{"formula": "a single Mn adatom at a B step (with a triangular microfacet) of Pd(111)", "xc": "DFT-PBEsol", "step attachment energy at the ascending step edge, relative to the terrace (negative if bound to the step) [eV]": -0.831}